* AlAs (space group F-43m), extrinsic stacking fault on (111): r2SCAN expansion normal to the fault plane 0.022 Å, fault-induced potential step ΔV (electron potential energy), crossing towards the cation face 0.049 eV
* aqueous cleavage of the Si-Si bond of Si(NH2)3-SiH3 (a cluster model of silicon-rich nitride) by HF, 3 additional explicit water molecules, 1 M etchant, associative mechanism: ωB97M-V/SMD//B3LYP-D4 (remark: this method missed its lab check; probably overstates the barrier, as another protonated group would leave first) ΔG‡ at 25 °C (maximum rise in G from the reactants or any prior on- or off-path minimum) 63.9 kJ/mol, log10 of the reaction rate per bond in 1/s from the Eyring equation at 25 °C with 1 M etchant 1.6, dilute-limit log k at 25 °C (k = second-order Eyring rate constant per bond in M⁻¹ s⁻¹) 9.1
* InGaZnO4 (space group P2/m), Pt on Ga's site, with its cations ordered, net spin 1 μB at charge 0 and 0 μB at charge -1: r2SCAN (remark: such barriers missed their lab check, and real ones can be far lower) classical thermal barrier for electron capture from the 1D configuration-coordinate model, starting charge state 0 0.18 eV, Marcus activation energy for electron capture by the defect in charge state 0 0.17 eV, Marcus barrier for valence-band hole capture by the -1 charge state 0.09 eV
* Mo (space group Im-3m), interstitial N, under 1 bar of N2, if no compound forms: r2SCAN (remark: this method missed its lab check on heats of solution) common logarithm of the equilibrium N-to-host atom ratio in solid solution at 100 °C -11.8, common logarithm of the equilibrium N-to-host atom ratio in solid solution at 400 °C -8.3, common logarithm of the equilibrium N-to-host atom ratio in solid solution at 800 °C -6.6
* a-MoO3 with 4.1 OH/nm² (Mo native oxide model), reaction O-H* + HfCl4 → O-HfCl3* + HCl at a full inhibitor layer of butylphosphonic acid (bound by BuPO3H2 + OH* → PC4H10O3* + H2O; 3.4 per nm²), less one molecule per cell,, 1.46 nm² surface unit cell: optB88-vdW//r2SCAN+rVV10 (remark: not checked against measurements; from a constrained structure, not a true saddle; one patch of a glass that a learned potential made; the reference layer relaxed to a lower form) TS energy relative to separated reactants -0.89 eV, ETS − EIS, with the adsorbed state as initial state (IS) 0.45 eV, inhibitor-induced shift in transition-state energy (inhibited minus uninhibited surface, each at its best site) -0.23 eV
* amorphous TiO2 with 4.1 OH/nm², reaction [C2H5O]* + Ru(EtCp)2 → EtCp* + [C2H5O]Ru(EtCp) (Ru(EtCp)2 = bis(ethylcyclopentadienyl)ruthenium) at a full inhibitor layer of ethanol (bound by EtOH + OH* → C2H5O* + H2O; 4.1 per nm²), surface cell area 1.46 nm², p = 10 Pa: transition-state theory on r2SCAN+rVV10 (remark: not checked against measurements; no saddle was found; one patch of a glass that a learned potential made; the products lie above the transition state; with estimated vibrations) log10 of the probability of reaction per gas-surface collision at 250 °C -25.2
* gaseous TeOF⁺, singlet, cation of: fluorooxotellurium: ωB97X-D3(BJ) net atomic charge of tellurium in the Hirshfeld scheme 1.25 e, net atomic charge of oxygen in the Hirshfeld scheme -0.16 e, net atomic charge of fluorine in the Hirshfeld scheme -0.09 e
* a-InGaZnO (In:Ga:Zn = 1:3:6), Zn atom (bonded to 4 O at 1.93 to 2.00 Å), pristine structure from quench run 4: r2SCAN (remark: such values missed their lab check; a learned potential made the glass) ⁶⁷Zn quadrupole coupling C_Q (eQV_zz/h) 8.6 MHz, asymmetry ηQ of the quadrupole coupling tensor 0.55
* Sn-doped antipolar orthorhombic Pbca HfO2 with 6.25% of the cation sites occupied by Sn, fully relaxed, single Hf30Sn2O64 SQS: HSE06 on r2SCAN+rVV10 geometries (remark: not checked against measurements) ΔE_HOMO relative to the polar Pca2_1 phase, aligned at the anions -0.12 eV, ΔE_CBM vs polar Pca21 phase (anion alignment) -0.04 eV
* Si(100)-2×1:H, with a single H on every dimer atom, reaction MoCp2H2 → MoH(C5H5)2* + H* (opening one of the surface's Si-Si bonds; MoCp2H2 = bis(cyclopentadienyl)dihydridomolybdenum), surface cell area 1.18 nm², p = 10 Pa: transition-state theory on r2SCAN+rVV10 (remark: this method missed its lab check on sticking probabilities; the product can fall back, so it assumes a further step that takes 1 s) lg(r_net / s⁻¹) per site, competing pathways excluded, T = 150 °C -13.5, lg(r_net / s⁻¹) per site, competing pathways excluded, T = 250 °C -11.2, lg(r_net / s⁻¹) per site, competing pathways excluded, T = 350 °C -10.8, lg(r_net / s⁻¹) per site, competing pathways excluded, T = 450 °C -11.1
* CH2CHCCH* → CHCHCCH* + H* on Rh(211): optB88-vdW//rev-vdW-DF2 (remark: the same calculation in rev-vdW-DF2 missed its lab check) activation energy from the adsorbed reactant 0.59 eV, transition-state energy relative to the gas-phase reactant -3.10 eV
* amorphous HfO2 with 6.7 OH/nm², reaction O-H* + Hf(MeCp)2Me2 → O-Hf(MeCp)Me2* + MeCpH (Hf(MeCp)2Me2 = dimethylbis(methylcyclopentadienyl)hafnium) at a full inhibitor layer of (dimethylamino)trimethylsilane (bound by SiMe3(NMe2) + H* → SiC3H9* + C2H7N; 2.5 per nm²), less one molecule per cell,, 1.19 nm² surface unit cell: r2SCAN+rVV10 (remark: one patch of a glass that a learned potential made) transition-state H–C distance (reacting atoms) 1.37 Å, transition-state Hf–O distance (reacting atoms) 2.08 Å, TS O–H distance (reacting, shortest of 3) 0.99 Å, largest of 3 reacting O–H interatomic distances at the saddle point 1.79 Å, TS Hf–C distance (reacting, shortest of 5) 2.63 Å, largest of 5 reacting Hf–C interatomic distances at the saddle point 3.66 Å
* cerium-doped Hf0.5Zr0.5O2 in the polar Pca2_1 phase, Ce on 12.5% of cation sites, (001) thin film under -2% biaxial strain, one quasirandom Hf14Zr14Ce4O64 supercell: r2SCAN+rVV10 (remark: not checked against measurements) calculated Eg (counting any defect levels) 2.4 eV
* 4H-silicon carbide, Y_C, 4H polytype, C k site, charge state +2, 1 unpaired electron, Y relaxed off-site, free-carrier scattering neglected, defect concentration 1×10²⁰ cm⁻³: r2SCAN + T-matrix and Boltzmann transport (remark: this method missed its lab check on dopants that give free carriers; the defect's scattering is probably a little low; leaves out scattering by the defect's spin or reorientation) lattice thermal conductivity perpendicular to the c axis at 300 K 113 W/m·K, lattice contribution to the thermal conductivity in the c direction at 300 K 109 W/m·K
* gaseous LuBr3, name: lutetium tribromide: binary-encounter-Bethe (BEB) theory on Hartree-Fock orbitals with an ωB97M-V threshold (remark: not checked against measurements; Hartree-Fock's electronic state may differ from DFT's) kiz (Maxwellian, Te = 2 eV) 3.9e-16 m³/s, kiz (Maxwellian, Te = 3 eV) 3.6e-15 m³/s, kiz (Maxwellian, Te = 5 eV) 2.4e-14 m³/s, kiz (Maxwellian, Te = 10 eV) 1.2e-13 m³/s
* SiH3* on Ni/Si-terminated NiSi(111) precovered with 5.2 CH3/nm², 1.16 nm² surface supercell: rev-vdW-DF2 (remark: this method missed its lab check on clean surfaces) E_form using SiH4 gas and H2 gas as references -0.38 eV, change in adsorption energy relative to the clean surface (positive = weaker binding) 0.50 eV